{"formula": "bond-breaking step CH3OH* → CH3* + OH* on Mo(321) with a pre-adsorbed PhEt layer of 1.2 nm⁻²", "case": "1.67 nm² cell, PhEt: ethylbenzene", "xc": "r2SCAN+rVV10//rev-vdW-DF2", "remark": "the same calculation in rev-vdW-DF2 missed its lab check on clean surfaces' barriers; the clean surface's cell may differ in width", "energy of the transition state less that on the clean surface, both relative to the gas [eV]": 0.21}
{"formula": "the reaction CH3CH2OH* → CH3CH2O* + H* on Ru(0001) precovered with 0.6 cymene per nm²", "case": "1.59 nm² cell, cymene: p-cymene", "xc": "optB88-vdW//rev-vdW-DF2", "remark": "the same calculation in rev-vdW-DF2 missed its lab check on clean surfaces' barriers; the clean surface's cell may differ in width", "energy of the transition state less that on the clean surface, both relative to the gas [eV]": -0.14}